Simulation summary

## rhombohedral Rb₃Sc₂Cl₉ (No. 167)
DFT-HSE06 results
calculated electronic band gap: 5.3 eV

## triclinic C₁₂H₁₁N₃O₂ (No. 2)
DFT-HSE06 results
calculated electronic band gap: 3.6 eV